{"compound": "Ru(0001) surface with a 1/4 ML p(2×2) oxygen adlayer in hcp hollow sites", "system": "surface Ru atom (bonded to H and 9 Ru, and to Si of the adsorbate; 1.1 Å below the adsorbate-free surface's top heavy atom) beside reacted SiH2(NHtBu)2 (split into C8H20N2Si (on O and Ru) and 2 × H (on Ru)), adsorbed at a surface density of 0.57 × 10¹⁴ per cm²", "method": "r²SCAN+rVV10", "remark": "other products may be lower", "Ru-H bond distance [Å]": 1.64, "minimum Ru–Ru bond length [Å]": 2.62, "largest bond length d(Ru–Ru) [Å]": 2.75, "Ru–Si bond length to the adsorbate [Å]": 2.48}